ScZrCo4 (space group F-43m, no. 216)
functional: PET-OMat-S (machine-learned potential)
remark: without LO-TO splitting
top optical phonon: 306 cm⁻¹

In3Se2S2 (space group C2/m, no. 12), -4.5% equibiaxial strain in (001)
functional: DFT (r2SCAN)
remark: without LO-TO splitting
top optical phonon: 264 cm⁻¹

LaIrCo2 (space group C2/m, no. 12)
functional: SevenNet-0 (machine-learned potential)
remark: without LO-TO splitting
top optical phonon: 204 cm⁻¹

ordered Cs1.5Li1.5Bi (space group R-3m, no. 166)
functional: hybrid DFT (HSE06)
remark: without LO-TO splitting
top optical phonon: 419 cm⁻¹

KBC (space group P63/mmc, no. 194)
functional: vdW-DF3-opt1
remark: without LO-TO splitting
top optical phonon: 966 cm⁻¹

SrZrO3 (space group R-3c, no. 167)
functional: r²SCAN+D3(BJ)
remark: without LO-TO splitting
top optical phonon: 810 cm⁻¹

CuZn2Ga (space group P4/mmm, no. 123)
functional: hybrid DFT (HSE06)
remark: without LO-TO splitting
top optical phonon: 219 cm⁻¹

RuPdNi2Si2 (space group P4mm, no. 99)
functional: hybrid DFT (HSE06)
remark: without LO-TO splitting
top optical phonon: 430 cm⁻¹